First-principles data

Calculations on Mg2Au2Sb [P4/mbm] with r2SCAN meta-GGA yield an abs(CQ) for Au of 144 MHz and a highest NQR transition frequency for Au of 72.6 MHz. Calculations on Pd3Pt4Ge [I4/mmm] with r2SCAN meta-GGA yield an EFG tensor eigenvalue Vzz for Pt of -7.49 ×10²¹ V/m² and a quadrupole asymmetry parameter for platinum of 0.02. Calculations on Pt2MgCaGe2 [P-3m1, trigonal] with r2SCAN meta-GGA yield an EFG tensor eigenvalue Vzz for Pt of 20.2 ×10²¹ V/m² and a quadrupole asymmetry parameter for platinum of 0.00. Calculations on electrons in orthorhombic Y2TiO5 [Pnma] with r2SCAN + SOC yield a Seebeck coefficient S at room temperature and doping concentration 1e+21 cm⁻³ of -79 uV/K. Calculations on the 193Ir Mössbauer effect in IrDyGe2 [Immm, orthorhombic] with r2SCAN meta-GGA yield an Ir quadrupole splitting of -2.57 mm/s, an EFG tensor eigenvalue Vzz for Ir of -15.3 ×10²¹ V/m² and a quadrupole asymmetry parameter for iridium of 0.75. With r2SCAN + SOC, we obtain for MnLa4OS6 [P63mc, hexagonal] a MAE density of -0.014 MJ/m³ and a MAE of -0.024 meV per magnetic atom. Calculations on Sc2HfPt3 [Immm] with r2SCAN meta-GGA yield an abs(CQ) for Hf of 701 MHz and a highest NQR transition frequency for Hf of 145 MHz. Calculations on p-type conduction in AgLaO2 [P63/mmc, hexagonal] with HSE06 + SOC yield a Seebeck coefficient S at room temperature and doping concentration 1e+18 cm⁻³ of 770 uV/K, a Seebeck coefficient S at room temperature and doping concentration 1e+19 cm⁻³ of 572 uV/K, a Seebeck coefficient S at room temperature and doping concentration 1e+20 cm⁻³ of 374 uV/K and a Seebeck coefficient S at room temperature and doping concentration 1e+21 cm⁻³ of 175 uV/K. Calculations on O_i in SnMg6O8 [Fm-3m, cubic] (under the most favorable growth conditions for the defect) with r2SCAN with HSE06 band edges (remark: further charges may be stable; The perfect crystal gains by a distortion that a defect or a carrier set off in another calculation, so it is probably unstable at 0 K, and these numbers are for the undistorted form) yield a formation energy (charge +2, Fermi level at VBM) of 1.32 eV. With r2SCAN meta-GGA, we obtain for PtMg4 [Pbam, orthorhombic] an EFG tensor eigenvalue Vzz for Pt of 1.10 ×10²¹ V/m² and a quadrupole asymmetry parameter for platinum of 0.98. Calculations on CrAlNaF6 [Imma, orthorhombic] with r2SCAN + SOC yield a MAE density of 0.070 MJ/m³ and a MAE of 0.049 meV per magnetic atom. Calculations on RhCrO4 [Cmmm, orthorhombic] with r2SCAN meta-GGA yield a mean spins by Hirshfeld partitioning (Cr) of 2.08 μB. With r2SCAN meta-GGA, we obtain for Nb2MgSe4 [C2/m, monoclinic] a plasma frequency of 1.47 eV, an RMS Fermi velocity of 3.03 ×10⁵ m/s, a resistivity–mean free path product (ρλ) of 73.9 ×10⁻¹⁶ Ω m², a lowest plasma frequency ωp of 1.16 eV, a maximum plasma frequency of 1.80 eV and a ρλ product along the best axis of 53.6 ×10⁻¹⁶ Ω m². With GW (G0W0@r2SCAN), we obtain for SnPtSe [Pca21, orthorhombic] a calculated band gap of 0.57 eV. With r2SCAN + SOC, we obtain for holes in Hg5Te4S [R3m] (remark: The undoped crystal's own electrons and holes change the coefficient by 10 μV/K or more up to 10¹⁹ per cm³ at 300 K, up to 10²⁰ at 600 K and up to 10²⁰ at 900 K, and the second set's often at heavier doping and lower temperature too. Those values, of which some even have their sign reversed, hang on the gap, and on giving electrons and holes the same relaxation time. r2SCAN usually makes a gap too narrow) a Seebeck coefficient S at T = 900 K and doping concentration 1e+18 cm⁻³ of -2 uV/K. With HSE06 + SOC, we obtain for p-type conduction in CuLi3O3 [P42/mnm, tetragonal] (remark: The holes are so heavy that they may hop rather than move in bands, which the calculation assumes) a (PF/τ)_max (300 K) of 24 ×10¹⁰ W/(m K² s), a (PF/τ)_max (600 K) of 31 ×10¹⁰ W/(m K² s) and a (PF/τ)_max (900 K) of 33 ×10¹⁰ W/(m K² s). With r2SCAN + SOC, we obtain for NiMnTe4 [P2/m] a MAE density of 1.61 MJ/m³, a MAE of 1.5 meV per magnetic atom, a μ₀H_K of 15 T, a dimensionless magnetic hardness (κ) of 5.30 and a theoretical limit of the magnetic energy product (BH)_max of 14 kJ/m³. Calculations on H_i in BiAgS2 [R-3m, rhombohedral] with HSE06 hybrid DFT yield a (−1/+1) transition level above the valence band of 0.92 eV and a (−1/+1) transition level below the conduction band of 0.18 eV. With r2SCAN meta-GGA, we obtain for Ga2ZnCa5 [I4/mcm, tetragonal] an EFG tensor eigenvalue Vzz for Zn of 0.07 ×10²¹ V/m², a quadrupole asymmetry parameter for zinc of 0.00, an abs(CQ) for Zn of 0.219 MHz, a highest NQR transition frequency for Zn of 0.066 MHz and a quadrupole asymmetry parameter for gallium of 0.26. Calculations on FeYC2 [Cc, monoclinic] with r2SCAN + SOC yield an orbital moment of Y with magnetisation in the [1 0 −0.30] direction of -0.002 μ_B, an orbital moment of Fe with magnetisation in the [1 0 −0.30] direction of 0.030 μ_B and an orbital magnetic moment of yttrium with spins along the b axis of -0.003 μ_B. With r2SCAN with HSE06 band edges, we obtain for Ca_i in Zn3CaO4 [Cm, monoclinic] (under the most favorable growth conditions for the defect) (remark: further charges may be stable) a formation energy (charge +1, Fermi level at VBM) of -0.07 eV. With r2SCAN meta-GGA, we obtain for AuRu4Zr5 [P4/mmm, tetragonal] an EFG tensor eigenvalue Vzz for Au of 2.24 ×10²¹ V/m², a quadrupole asymmetry parameter for gold of 0.00, an abs(CQ) for Au of 29.6 MHz and a highest NQR transition frequency for Au of 14.8 MHz. With r2SCAN meta-GGA, we obtain for Ga2BaSiO6 [C2/c, monoclinic] (at T = 300 K) an intragranular κ_lat along the a axis (grain size 100 nm) of 1.6 W/mK, a phonon thermal conductivity in the b direction inside one 100 nm grain of 0.91 W/mK and a κL along c in a single 100 nm grain of 2.6 W/mK. With r2SCAN meta-GGA, we obtain for Sr2RhPtSn4 [Amm2] a quadrupole asymmetry parameter for rhodium of 0.08, an EFG tensor eigenvalue Vzz for Pt of -8.02 ×10²¹ V/m² and a quadrupole asymmetry parameter for platinum of 0.44. Calculations on the 197Au Mössbauer effect in AuPd2 [I4/mmm, tetragonal] with r2SCAN meta-GGA yield an Au quadrupole splitting of 0.09 mm/s, an EFG tensor eigenvalue Vzz for Au of 0.86 ×10²¹ V/m² and a quadrupole asymmetry parameter for gold of 0.00. Calculations on B_i in orthorhombic BiB3O6 with r2SCAN with HSE06 band edges (remark: further charges may be stable) yield a no. of unpaired e⁻ (charge 0) of 1 and a no. of unpaired e⁻ (charge -1) of 0.00. With r2SCAN+rVV10, we obtain for PdSr6P2N [P21/c, monoclinic] a heat of formation of -0.90 eV per atom. With r2SCAN + SOC, we obtain for Pt3Mn2Ta [P4/mmm, tetragonal] a MAE density of 1.34 MJ/m³ and a MAE of 0.38 meV per magnetic atom. With r2SCAN meta-GGA, we obtain for the 193Ir Mössbauer effect in Sn2Ga3IrY3 [P-62m, hexagonal] an Ir quadrupole splitting of 0.74 mm/s, an EFG tensor eigenvalue Vzz for Ir of 4.80 ×10²¹ V/m² and a quadrupole asymmetry parameter for iridium of 0.00. Calculations on the 197Au Mössbauer effect in AuCuZr [P-6m2, hexagonal] with r2SCAN meta-GGA yield an Au quadrupole splitting of 2.71 mm/s, an EFG tensor eigenvalue Vzz for Au of 25.5 ×10²¹ V/m² and a quadrupole asymmetry parameter for gold of 0.00. With r2SCAN meta-GGA, we obtain for PtCa3Ba [Pm-3m, cubic] a quadrupole asymmetry parameter for calcium of 0.00. Calculations on Gd_Ba in hexagonal TiBaO3 (Wyckoff position 4f (1/3, 2/3, 0.1), most favorable growth conditions for the defect) with r2SCAN with HSE06 band edges (remark: further charges may be stable; The perfect crystal gains by a distortion that a defect or a carrier set off in another calculation, so it is probably unstable at 0 K, and these numbers are for the undistorted form) yield an E_form (EF at midgap) of -1.19 eV.